Calculated properties

PBE+U predicts that the potassium chromium oxide K2Cr8O17 (C2/m) has a largest spin moment on one atom of 2.560 μB.

PBE+U predicts that the barium nickel aluminum fluoride Ba2NiAlF9 (P2_1) has a volume of 14.5 Å³/atom.

PET-OMAD-S (machine-learned potential) gives the tungsten sulfide WS3 (Pm-3m) (+2.4% biaxial strain in the (111) plane, other dimensions held) an energy relative to the unstrained cell of 18.04 meV/atom and a mean in-plane stress, positive in tension of 4.594 GPa.

DFT (PBE) gives Hf2S2SeTe (P3m1) (remark: doubtful: it includes the strain energy of another functional's geometry) a formation energy of -1.39 eV/atom.

DFT (PBEsol) predicts that a 2D form of BrHfN (+2% biaxial strain in its plane) has a computed smallest direct gap of 1.832 eV.

DFT (PBE) gives the gallium scandium nitride GaSc2N3 (P3m1) an electron effective mass of 0.25 m_e.

DFT (PBE) predicts that AgAl8CuNi2Pt4 (Imm2) has a longest distance from Al to its first shell of neighbours of 3.244 Å.

GW (G0W0 from PBE) gives the gallium phosphide GaP a computed band gap of 2.08 eV. Experimentally, it has a band gap of 2.24 eV (sphalerite, 298 K).

revPBE predicts that AgCu2Al3 (P4/mmm) has a density of states within about 0.2 eV of the Fermi level of 0.339 states/eV per atom.

DFT (PBE) gives Ga4As (P-43m) (remark: doubtful: it includes the strain energy of another functional's geometry) a formation energy of 0.14 eV/atom.

r2SCAN+rVV10 predicts that the Mg-La-Ni compound Mg2LaNi9 (R-3m) (+1% biaxial strain in the (0001) plane) has a magnetic moment of 0.27 μB/atom.

PET-OMat-S+D3(BJ) (machine-learned potential) gives Mo4SSe4Te3 (P3m1) (+2% biaxial strain in the (0001) plane) a lowest optical phonon at the zone centre (negative if imaginary) of 17.47 cm⁻¹.